First-principles data

At the PBEsol level, the (100) facet of K₂ThAu₂Te₄ (#12) (slab thickness = 8.1 Å) shows an electron affinity of 3.86 eV.

At the r²SCAN0 level, Sb_S (site 2 of 2) in Sn₂S₃Se (#5) (substituted fraction x = 1/18) shows a calculated largest eigenvalue gap in the neighborhood of the Fermi level of 2.737 eV, a calculated gap between the highest occupied and lowest unoccupied levels of 2.737 eV, a net magnetic moment of the simulation cell (spin only) of 1 μB and a maximum site-projected spin moment of 0.584 μB.

At the HSE06 level, a (10-10) slab of MgSc₂B₆ (~14 Å slab cut parallel to {11-20} of the hexagonal parent structure, with Y occupying the outermost Sc sites) shows a calculated electronic band gap of 0.00 eV.

According to r²SCAN+rVV10, a 2D slab of Hf₃TiS₄Se₄ (#8) (1L) has an ionization potential (IP) of 6.03 eV.

According to HISS, the (100) facet of Ir₂CuO₆ (#136) (slab thickness = 4.5 Å) has a near-Fermi-level density of states (DOS, window half-width ≈ 0.2 eV) of 0.315 states/eV per atom.

According to HSE06+D3(BJ), TiPt2SSe5 (P3m1) has a near-Fermi-level density of states (DOS, window half-width ≈ 0.4 eV) of 0.122 states/eV per atom.

According to r²SCAN+rVV10, a neutral Zr vacancy (site 3 of 5) in Zr4InN (P2/m) (24-atom cell) (remark: doubtful: the average over energy may be far from the value at the Fermi level itself, and can even change the other way) has a near-Fermi-level density of states (DOS, window half-width ≈ 0.4 eV) of 0.695 states/eV per atom.

According to rVV10, a 2D slab of Ca₂MnI₆ (#148) (1L) has a maximum site-projected spin moment of 4.540 μB.

According to PBEsol, neutral V_N (site 1 of 3) in Ta₃W₂N₅ (#187) (40-site supercell) has a near-Fermi-level density of states (DOS, window half-width ≈ 0.4 eV) of 0.296 states/eV per atom.

According to r2SCAN, Li_Fe in L12 Fe₃Pt (substituted fraction x = 1/24) (remark: doubtful: the cells may differ in a second way, such as a distortion that only some of them made, so their differences needn't come from the stated change) has a substitution energy of -0.26 eV.

According to PBEsol, neutral Co_Fe in FeCo₂Pt (#123) (32-site supercell) has a near-Fermi-level density of states (DOS, window half-width ≈ 0.4 eV) of 1.067 states/eV per atom, a near-EF spin polarization of -41.84 %, a net magnetic moment of the simulation cell (spin only) of 50.15 μB and a maximum site-projected spin moment of 2.780 μB.

At the HSE06 level, In₃ScO₆ (#148) shows a formation energy of -2.16 eV atom⁻¹.

At the r²SCAN+D3(BJ)-ATM level, Se substituting for O (3-fold site) in fergusonite LuNbO4 (C2/c) (1 in 16) shows a substitution energy of 5.72 eV.

At the LDA level, Ti₂CoAl₃ (#194) (remark: doubtful: it includes the strain energy of another functional's geometry) shows a formation energy of -0.44 eV atom⁻¹.

At the PBEsol level, WMo₂Cr (#99) shows a Debye temperature derived from elastic moduli of 436.7 K.

At the PBEsol level, the (11-20) facet of Ca₂MgO₃ (#164) (slab thickness = 8.1 Å) shows an ionization potential (IP) of 3.85 eV.